First-principles data

Within DFT-r2SCAN, TiCaO₃ (R3c, rhombohedral) is found to have a dh of 27.5 pC/N, an algebraically smallest principal piezoelectric strain constant under a polar-axis field of -1.2 pC/N, a maximum shear-mode piezoelectric charge coefficient of 74.8 pC/N and a largest squared coupling factor of the thickness-shear mode of 36.4 %. LiCaMgAlS4 (Pc) was studied in DFT-r2SCAN, where its dh equals 15.0 pC/N, its maximum shear-mode piezoelectric charge coefficient equals 63.9 pC/N and its largest squared coupling factor of the thickness-shear mode equals 36.5 %. LiMgScWN4 (Pc) was studied in DFT-r2SCAN, where its dh equals 16.6 pC/N, its maximum shear-mode piezoelectric charge coefficient equals 36.7 pC/N, its largest squared coupling factor of the thickness-shear mode equals 28.6 % and its figure of merit for sensing in a substrate-clamped film equals 12.0 GV/m. MgCuNaSiS₄ (Pc, monoclinic) was studied in DFT-r2SCAN, where its dh equals 1.9 pC/N, its maximum shear-mode piezoelectric charge coefficient equals 18.8 pC/N, its largest squared coupling factor of the thickness-shear mode equals 9.4 % and its figure of merit for sensing in a substrate-clamped film equals 8.6 GV/m. Within DFT-r2SCAN, HBO2 (P1) is found to have a dh of 13.3 pC/N, a maximum shear-mode piezoelectric charge coefficient of 21.6 pC/N, a largest squared coupling factor of the thickness-shear mode of 16.0 % and a figure of merit for sensing in a substrate-clamped film of 23.1 GV/m. Within DFT-r2SCAN, Li2HfWN4 (Pc) is found to have a dh of 9.7 pC/N, a maximum shear-mode piezoelectric charge coefficient of 28.7 pC/N and a largest squared coupling factor of the thickness-shear mode of 18.4 %. K2NaSbSeS3 (Cm) was studied in r²SCAN+rVV10, where its dh equals 10.9 pC/N, its maximum shear-mode piezoelectric charge coefficient equals 78.5 pC/N and its largest squared coupling factor of the thickness-shear mode equals 32.8 %. InAlS3 (P61) was studied in DFT-r2SCAN, where its dh equals 1.1 pC/N, its algebraically smallest principal piezoelectric strain constant under a polar-axis field equals -0.9 pC/N, its maximum shear-mode piezoelectric charge coefficient equals 3.4 pC/N and its largest squared coupling factor of the thickness-shear mode equals 0.3 %. Within DFT-r2SCAN, WMg₃N₄ (Pmn2₁, orthorhombic) is found to have a dh of 3.5 pC/N, an algebraically smallest principal piezoelectric strain constant under a polar-axis field of -5.7 pC/N, a maximum shear-mode piezoelectric charge coefficient of 15.9 pC/N and a largest squared coupling factor of the thickness-shear mode of 13.1 %. Within DFT-r2SCAN, LiMg2TaN3F (Amm2) is found to have a dh of 14.0 pC/N, an algebraically smallest principal piezoelectric strain constant under a polar-axis field of -3.3 pC/N, a maximum shear-mode piezoelectric charge coefficient of 98.2 pC/N and a largest squared coupling factor of the thickness-shear mode of 58.7 %. Within DFT-r2SCAN, WMgHoLiN₄ (Pc, monoclinic) is found to have a dh of 42.1 pC/N, a maximum shear-mode piezoelectric charge coefficient of 197.4 pC/N and a largest squared coupling factor of the thickness-shear mode of 66.0 %. Within DFT-r2SCAN, MgSiN₂ (Pna2₁, orthorhombic) is found to have a dh of 0.1 pC/N, an algebraically smallest principal piezoelectric strain constant under a polar-axis field of 0.0 pC/N, a maximum shear-mode piezoelectric charge coefficient of 0.8 pC/N, a largest squared coupling factor of the thickness-shear mode of 0.1 % and a figure of merit for sensing in a substrate-clamped film of 1.2 GV/m.